DFT (r2SCAN) run on In-Ga-Zn oxide (amorphous, 3:1:1 metal atomic ratio), In atom (bonded to 5 O at 2.03 to 2.48 Å), quenched, defect-free, sample ID 5 (remark: such values missed their lab check, which had only other elements; a learned potential made the glass) finished: ¹¹⁵In quadrupolar coupling constant C_Q = 272 MHz, electric field gradient asymmetry parameter = 0.38
DFT (r2SCAN) run on non-crystalline In-Zn oxide of metal composition In:Zn = 2:1, In atom (bonded to 6 O; 3.68 Å from the defect) at an O vacancy with one H 3.8 Å away (charge -1; as H on metal; the missing O was bonded to 3 In and 1 Zn; the metals nearest to the vacant site are Zn at 1.8 Å, In at 1.8 Å, In at 2.2 Å, Zn at 2.9 Å and In at 3.2 Å) (remark: such values missed their lab check, which had only other elements; a learned potential made the glass; it may ionize in a larger cell; metals trap two of the electrons, and in HSE06 such forms are almost never as stable as charge +1) finished: ¹¹⁵In quadrupolar coupling constant C_Q = 214 MHz, electric field gradient asymmetry parameter = 0.07
HSE06 on r2SCAN geometries run on amorphous In-Ga oxide (In:Ga = 2:1), In atom (bonded to 5 O; 3.71 Å from the defect) at interstitial H (charge -1; as a hydroxyl; nearest metals In at 2.8 Å, In at 2.9 Å, Ga at 2.9 Å, In at 3.0 Å and In at 3.1 Å) (remark: such values missed their lab check, which had only other elements; a learned potential made the glass; metals trap two of the electrons, and in HSE06 such forms are almost never as stable as charge +1; includes a lasting rearrangement of the glass) finished: ¹¹⁵In quadrupolar coupling constant C_Q = 198 MHz
DFT (r2SCAN) run on amorphous In-Ga oxide (In:Ga = 1:5), In atom (bonded to 5 O at 2.08 to 2.26 Å), defect-free, quenched sample 3 (remark: such values missed their lab check, which had only other elements; a learned potential made the glass) finished: ¹¹⁵In quadrupolar coupling constant C_Q = -239 MHz, electric field gradient asymmetry parameter = 0.53
HSE06 on r2SCAN geometries run on non-crystalline In-Ga oxide of metal composition In:Ga = 1:1, In atom (bonded to 5 O and 1 H; to 4 O without the defect; 1.86 Å from the defect) at interstitial H (charge -1; as H on metal; nearest metals Ga at 1.8 Å, In at 1.9 Å, In at 3.0 Å, In at 3.6 Å and In at 3.7 Å) (remark: such values missed their lab check, which had only other elements; a learned potential made the glass; usually not the lowest form at this charge; includes a lasting rearrangement of the glass) finished: ¹¹⁵In quadrupolar coupling constant C_Q = 321 MHz
HSE06 on r2SCAN geometries run on amorphous In-Ga-Zn oxide (In:Ga:Zn = 10:1:1), In atom (bonded to 4 O; to 5 O without the defect; 2.69 Å from the defect) at an O vacancy holding one H (charge +1; as H on metal; the missing O was bonded to 2 In and 1 Ga; nearest metals Ga at 2.0 Å, In at 2.3 Å, In at 2.7 Å, Zn at 3.7 Å and Ga at 3.8 Å) (remark: such values missed their lab check, which had only other elements; a learned potential made the glass) finished: ¹¹⁵In quadrupolar coupling constant C_Q = -325 MHz
DFT (r2SCAN) run on non-crystalline In-Ga oxide of metal composition In:Ga = 1:2, In atom (bonded to 6 O at 2.12 to 2.38 Å), quenched, defect-free, sample ID 3 (remark: such values missed their lab check, which had only other elements; a learned potential made the glass; the sign means little, as η is near 1) finished: ¹¹⁵In quadrupolar coupling constant C_Q = 140 MHz, electric field gradient asymmetry parameter = 0.93
LAK on r2SCAN geometries run on amorphous In-Zn oxide (In:Zn = 5:1), In atom (bonded to 5 O; to 6 O without the defect; 3.61 Å from the defect) at interstitial H (charge -1; as a hydroxyl; nearest metals In at 2.6 Å, In at 2.7 Å, In at 2.7 Å, In at 3.0 Å and In at 3.1 Å) (remark: such values missed their lab check, which had only other elements; a learned potential made the glass; it may ionize in a larger cell; metals trap two of the electrons, and in HSE06 such forms are almost never as stable as charge +1; includes a lasting rearrangement of the glass) finished: ¹¹⁵In quadrupolar coupling constant C_Q = -255 MHz
HSE06 on r2SCAN geometries run on non-crystalline In-Ga oxide of metal composition In:Ga = 3:1, In atom (bonded to 5 O at 2.12 to 2.27 Å), quenched, defect-free, sample ID 6 (remark: such values missed their lab check, which had only other elements; a learned potential made the glass) finished: ¹¹⁵In quadrupolar coupling constant C_Q = -118 MHz
LAK on r2SCAN geometries run on In-Ga-Zn oxide (amorphous, 3:2:1 metal atomic ratio), In atom (bonded to 5 O; 3.87 Å from the defect) at interstitial H (charge +1; as a hydroxyl; nearest metals In at 2.6 Å, In at 2.6 Å, Ga at 2.6 Å, Ga at 2.7 Å and In at 3.0 Å) (remark: such values missed their lab check, which had only other elements; a learned potential made the glass) finished: ¹¹⁵In quadrupolar coupling constant C_Q = 222 MHz
HSE06 on r2SCAN geometries run on In-Ga-Zn oxide (amorphous, 5:1:6 metal atomic ratio), In atom (bonded to 5 O; 3.89 Å from the defect) at interstitial H (charge -1; as a hydroxyl; nearest metals Zn at 2.6 Å, In at 2.7 Å, Ga at 2.8 Å, Zn at 2.8 Å and In at 2.8 Å) (remark: such values missed their lab check, which had only other elements; a learned potential made the glass; it may ionize in a larger cell; metals trap two of the electrons, and in HSE06 such forms are almost never as stable as charge +1) finished: ¹¹⁵In quadrupolar coupling constant C_Q = 188 MHz
DFT (r2SCAN) run on In-Ga-Zn oxide (amorphous, 5:1:3 metal atomic ratio), In atom (bonded to 5 O; to 6 O without the defect; 3.08 Å from the defect) at interstitial H (charge +1; as a hydroxyl; nearest metals Zn at 2.3 Å, Zn at 2.4 Å, Zn at 2.6 Å, In at 2.8 Å and Zn at 3.0 Å) (remark: such values missed their lab check, which had only other elements; a learned potential made the glass) finished: ¹¹⁵In quadrupolar coupling constant C_Q = -231 MHz, electric field gradient asymmetry parameter = 0.82
HSE06 on r2SCAN geometries run on amorphous In2O3 (a-In2O3), In atom (bonded to 6 O; 3.53 Å from the defect) at an O vacancy (charge 0; the missing O was bonded to 4 In; nearest metals In at 2.0 Å, In at 2.2 Å, In at 2.5 Å, In at 2.5 Å and In at 3.4 Å) (remark: such values missed their lab check, which had only other elements; a learned potential made the glass; it may ionize in a larger cell) finished: ¹¹⁵In quadrupolar coupling constant C_Q = -207 MHz
HSE06 on r2SCAN geometries run on non-crystalline In-Zn oxide of metal composition In:Zn = 1:5, In atom (bonded to 5 O; to 6 O without the defect; 2.35 Å from the defect) at an O vacancy (charge +2; the missing O was bonded to 3 In and 1 Zn; nearest metals In at 2.3 Å, In at 2.4 Å, In at 2.7 Å, Zn at 2.8 Å and Zn at 3.2 Å) (remark: such values missed their lab check, which had only other elements; a learned potential made the glass) finished: ¹¹⁵In quadrupolar coupling constant C_Q = -251 MHz
HSE06 on r2SCAN geometries run on amorphous In-Zn oxide (In:Zn = 1:2), In atom (bonded to 5 O; 3.90 Å from the defect) at an O vacancy holding one H (charge +1; as H on metal; the missing O was bonded to 3 In and 2 Zn; nearest metals Zn at 1.9 Å, In at 2.1 Å, In at 2.5 Å, In at 2.7 Å and Zn at 2.7 Å) (remark: such values missed their lab check, which had only other elements; a learned potential made the glass) finished: ¹¹⁵In quadrupolar coupling constant C_Q = 155 MHz
DFT (r2SCAN) run on In-Ga-Zn oxide (amorphous, 2:1:2 metal atomic ratio), In atom (bonded to 6 O; 3.66 Å from the defect) at an O vacancy holding one H (charge +1; as H on metal; the missing O was bonded to 1 Ga and 3 Zn; nearest metals Zn at 2.0 Å, Zn at 2.2 Å, Ga at 2.3 Å, Zn at 2.7 Å and Zn at 3.3 Å) (remark: such values missed their lab check, which had only other elements; a learned potential made the glass) finished: ¹¹⁵In quadrupolar coupling constant C_Q = 196 MHz, electric field gradient asymmetry parameter = 0.85